First-principles data

Crystal  Space group  Method  Theoretical onset above band gap [eV]  Onset of direct absorption at 10 per μm [eV]  Direct absorption at 589 nm [per μm]  Efficiency of an ideal solar cell 0.5 μm thick by direct absorption [%]
trigonal Ag2Sc2ZrS6  P-31m  r²SCAN shifted to the HSE06 gap  0.41  2.23  0.00  15.3
tetragonal FeRhTeO6  P42nm  r²SCAN+U shifted to the HSE06 gap  0.32  3.05  0.00  7.3